Computed values

Ba$_2$Pt$_8$P (Amm2, #38) / DFT-r2SCAN / mean Bader charge (Ba) 1.34 e / mean Bader charge (Pt) -0.37 e / mean Bader charge (P) 0.25 e
V$_4$FeRu (P4/mmm, #123) / DFT-r2SCAN / nearest neighbours (V–Fe) 2.54 Å / nearest neighbours (V–V) 2.57 Å / nearest neighbours (V–Ru) 2.59 Å
FeRuIr$_3$ (C2/m, #12) / DFT-r2SCAN / largest spin moment within a sphere 3.05 μB
LiAl(SO$_4$)$_2$ (C2/m, #12) / DFT-r2SCAN / energy above hull 18 meV/atom / cohesive energy 4.82 eV/atom / density 2.90 g/cm³